Calculated properties

When CeSn3 (Pm-3m) is calculated with GGA-PBE, the spin moment of Ce is 0.69 μB.
When MnSiO$_3$ clinopyroxene is calculated with vdW-DF3-opt2, Reuss's bound, as under hydrostatic pressure, the bulk modulus is 72 GPa. In experiments on it, the bulk modulus is 102 GPa (clinopyroxene P21/c).